DFT results

## Ni₂HfGa (P6₃/mmc, no. 194)
r2SCAN results
formation energy per atom: -0.62 eV atom⁻¹

## β-ThCl₄
r2SCAN results
theoretical Eg: 4.21 eV

## Lu4Hf6Ga2N5 (C2/m), (20-5) surface
PBEsol results
surface energy γ: 2.02 J/m²

## Mg₂BeB₅ (R3̄m, no. 166)
r2SCAN results
ρ: 2.61 g cm⁻³
formation energy ΔEcp relative to the most competing phases: 39 meV atom⁻¹
crystal binding energy relative to isolated atoms: 4.88 eV atom⁻¹
DOS at EF: 0.22 per eV per atom